Computed values

formula & space group & system & theory & remark & theoretical band gap E$_g$ [eV] \\
\hline
BiSb$_3$Ge$_2$O$_{10}$ & P1 & - & HSE & - & 3.70 \\
SrRuPF & P4/nmm & (100) face, 14.0 Å thick film & GGA-PBEsol & - & 0.00 \\
SrIrRh$_2$Ga$_4$ & R-3m & - & vdW-DF3-opt1 & - & 0.00 \\
Cu$_2$Al$_5$ & I4/mmm & (101) face, 8.3 Å thick film & HSEsol & - & 0.00 \\
Sr$_2$PdNiAs$_4$ & Amm2 & (110) face, 7.8 Å thick film & HISS & - & 0.00 \\
Nb$_2$VMo & F-43m & - & HSEsol & - & 0.00 \\
RaAgSF & P4/nmm & (100) face, 6.4 Å thick film & HISS+SOC & - & 2.67 \\
UReO$_6$ & P4/mmm & - & HISS & - & 0.00 \\
WSnS$_2$Se$_2$ & Cm & sheet, number of layers: 1 & rVV10 & - & 0.00 \\
HfGeTe & P4/nmm & - & SOGGA & - & 0.00 \\
RhCu4Zn5 & P4/mmm & (110) surface, 4.2 Å film & HSE & - & 0.00 \\
Ti$_2$Mo$_2$Rh & I4/mmm & (110) face, 8.8 Å thick film & r²SCAN & - & 0.00 \\
LaAgF$_4$ & P4/mmm & - & r2SCAN+D3(BJ) & - & 3.26 \\
TaMo3S6Te2 & Cm & - & HISS & - & 0.00 \\
Hg2ZnSeTe2 & Cm & (010) surface, 6.6 Å film & HSE & - & 1.79 \\
Cr$_2$Pd$_4$AgAu & I4/mmm & - & optB88-vdW & - & 0.00 \\
Hg$_4$Sn$_2$SiGeAs$_8$ & Amm2 & - & GGA-PBEsol & - & 0.00 \\
Fe$_2$Ir$_3$RhPt$_3$ & Cm & - & HSE & not the ground state & 0.00 \\
IrPTe & P2$_1$3 & - & SG4 & - & 0.79 \\
Sn$_3$Se$_2$S$_4$ & P-1 & - & r2SCAN+D3(BJ) & - & 1.38 \\
Sc$_4$AsTe$_3$ & I4/mmm & (100) face, 8.5 Å thick film & r²SCAN & - & 0.00 \\
SrRhIrGe$_2$ & F222 & - & optB88-vdW & - & 0.00 \\
NbNi2 & I4/mmm & (001) surface, 7.8 Å film & r²SCAN & - & 0.00 \\
Zr2NbBi & P4/mmm & - & GGA-PBEsol & - & 0.00 \\
HfScNi$_2$Al$_{10}$ & I4/mmm & - & LAK & - & 0.00 \\
SrCaZn$_2$Cl$_8$ & I-4 & - & PBEsol+U & - & 4.40 \\
YPt$_5$Al$_2$ & Fmmm & - & r²SCAN & - & 0.00 \\
TiSiO$_4$ & P6$_3$mc & - & HSE & - & 5.93 \\
Nb$_3$Pd & Cmmm & (010) face, 8.7 Å thick film & HSE & - & 0.00 \\
SrPdZnSn$_2$ & P4/nmm & (100) face, 9.1 Å thick film & r2SCAN+D3(BJ) & - & 0.00 \\
ZnAlNO & Pca2$_1$ & (100) face, 8.2 Å thick film & HSEsol & - & 3.04 \\
KCa$_2$BiO$_5$ & Immm & - & GW (G0W0@HSE06) & - & 3.92 \\